With DFT (LDA), we obtain for a (100)-oriented slab of CuPd₂Fe (~8 Å slab cut parallel to {110} of the tetragonal parent structure, with Ag occupying the outermost Cu sites) a density of states within about 0.2 eV of the Fermi energy of 0.832 states/eV per atom, a spin polarization near the Fermi level of -63.55 % and a largest local spin magnetic moment μ_spin of 3.184 Bohr magnetons.
Calculations on an In_Sc center (site 2 of 2) in orthorhombic AlSc₂N₃ (Pmmn, no. 59) (substitution level 1/16) with PET-MAD-S 1.6 (machine-learned potential) yield a substitution energy E_sub of 4.8 eV.
With BEEF-vdW, we obtain for a (100)-oriented orthorhombic InSc₂N₃ surface (Pmmn, no. 59) (9.6-Å-thick slab) an EA of 4.0 eV.
Calculations on a (001)-oriented monoclinic ZnRh₂La₂ surface (C2/c, no. 15) (11.5-Å-thick slab) with DFT-r2SCAN yield a specific surface energy of 1.3 J/m2.
Calculations on a neutral Vac_Ta center (next to 3 N and 3 O) in monoclinic TaSrNO₂ (Pm, no. 6) (30-atom supercell, referenced to the pure elements) with MS1 (remark: doubtful: it includes the strain energy of another functional's geometry) yield an E_f of 7.4 eV.
Calculations on a (110)-oriented cubic ZnPdZrMg surface (F4̄3m, no. 216) (4.6-Å-thick slab) with WC yield a density of states within about 0.2 eV of the Fermi energy of 0.658 states/eV per atom.
With DFT-r2SCAN, we obtain for monoclinic AgAuGe₄P₄ (P2/c, no. 13) a cell volume per atom of 19 Å3/atom.
With DFT-HSE06, we obtain for a neutral Vac_Pd center (next to 6 Pd and 6 Pt) in monoclinic Pd₅Pt₂ (C2/m, no. 12) (supercell size: 28 atoms) a density of states within about 0.4 eV of the Fermi energy of 1.135 states/eV per atom.
Calculations on CsLiHgSe2 (Cmme) with DFT-HSE06 yield a computed largest E_g near the Fermi energy of 2.934 eV and a computed E_gap (HOMO-LUMO) of 2.934 eV.
With optB86b-vdW, we obtain for a (112̄0)-oriented hexagonal HfBe₂ surface (P6/mmm, no. 191) (7.5-Å-thick slab) a work function φ of 4.5 eV.
With DFT-r2SCAN, we obtain for a Bi_Sb center (site 2 of 2) in monoclinic Ga₄As₃Sb (Cm, no. 8) (substitution level 1/6) a unit cell dimension a of 7.097 Å, a lattice parameter b of 4.097 Å, a unit-cell parameter c of 26.93 Å, an average of the 4 shortest interatomic distances from the doping site of 2.654 Å and a ΔV_atom/V_atom of 0.446 %.
Calculations on a (100)-oriented orthorhombic NpNaCO₅ surface (Pmn2₁, no. 31) (9.7-Å-thick slab) with DFT-PBEsol yield a VBM depth below vacuum of 2.9 eV.
With PBEsol+DMFT, we obtain for a (112̄0)-oriented rhombohedral PtCoIr₂ surface (R3m, no. 160) (4.0-Å-thick slab) a maximum PM-phase persistent d-shell moment of 1.361 Bohr magnetons, a maximum short-time (τ = 0) d-shell moment of 1.831 Bohr magnetons and a QP mass enhancement of 2.095.
Calculations on a (101̄0)-oriented C14 Os₂Ce surface (P6₃/mmc, no. 194) (13.8-Å-thick slab) with DFT-r2SCAN yield a work function φ of 3.0 eV.
Calculations on a (112̄0)-oriented trigonal HgCd₃S₂Te₂ surface (P3m1, no. 156) (10.9-Å-thick slab) with r2SCAN+D3(BJ) (remark: doubtful: it includes the strain energy of another functional's geometry) yield a specific surface energy of 0.3 J/m2.
Calculations on a neutral O interstitial in KSO4 (P-1) (24-atom cell) with LAK yield a computed largest E_g near the Fermi energy of 4.730 eV and a computed E_gap (HOMO-LUMO) of 4.730 eV.